hydrogen interstitial (H_i) in low-density amorphous InGaZnO4, density 5.53 g/cc, sample #3, 168 atoms by HSE06 + transition-state theory with r²SCAN prefactors (remark: a learned potential made the glass; the activation energy is too high, to judge by measurements; the highest saddle's energy is only estimated) => log10 of the defect diffusion coefficient in cm²/s for charge state +1 at 100 °C -19.2, log10 of the defect diffusion coefficient in cm²/s for charge state +1 at 200 °C -15.7, log10 of the defect diffusion coefficient in cm²/s for charge state +1 at 300 °C -13.5, log10 of the defect diffusion coefficient in cm²/s for charge state +1 at 400 °C -11.9